First-principles data

When trigonal HfMn3Ga8 (space group P3m1) is calculated with r2SCAN, the volume per atom is 16 Å³ per atom.
We ran LDA on tetragonal PdZn8 (space group I4/mmm) and found that its mean density of states in a window of roughly ±0.2 eV centred on E_F is 0.271 states/eV per atom.
When orthorhombic Pb4Sn3S7 (space group Imm2) ([100] axis strained by -4.5%, remaining dimensions unchanged) is calculated with HSE12, the E_strained − E_unstrained is 16.27 meV per atom and the uniaxial stress (tension positive) is -4.439 GPa.
When orthorhombic Mn3Co4Ge (space group Cmcm) is calculated with BEEF-vdW (remark: doubtful: it includes the strain energy of another functional's geometry), the E_f is -0.1 eV per atom.
We ran r2SCAN+D3(BJ) on monoclinic Hf2PtS2Se4 (space group Cm) (-1% strain applied along the [001] axis) and found that its longest Se bond length in the first coordination shell is 2.712 Å and its mean lateral strain ε_lat is 0.334 %.
We ran r2SCAN on Ca2NbN3 (space group C2/c) (on the lattice of Sr2NbN3) and found that its orientationally averaged effective hole mass (harmonic average) is 1.811 m₀.
When tetragonal FeNi5Au2N2 (space group I4/mmm) is calculated with v2-sregTM, the mean density of states in a window of roughly ±0.2 eV centred on E_F is 0.768 states/eV per atom, the spin polarization near the Fermi level is -40.90 % and the maximum site-projected spin moment is 2.819 Bohr magnetons.
We ran HSE06 on InGa5AsSb5 (space group P3m1) (remark: doubtful: it includes the strain energy of another functional's geometry) and found that its E_f is -0.3 eV per atom.